Calculated properties

PBEsol gives CoPtAl2 (P4/mmm, No. 123) a bulk elastic modulus of 199 GPa.

HSE06 gives TiPtCu4 (F-43m, No. 216) a bulk elastic modulus of 173 GPa.